When a polar o-phase (Pca21) HfO₂ (011) film with 8 layers of metal ions and vacuum on both sides (polar axis [001], no adsorbates) is calculated with LDA on r2SCAN+rVV10 geometries (remark: not checked against measurements; includes the effect of the field from its faces' net charge; it may have no barrier to the lower form; only metastable), the surface excess energy per unit area relative to the parent crystal, averaged over both sides is 1.980 J m-2 and the energy above the bulk monoclinic (P21/c) polymorph is 622.2 meV per cation.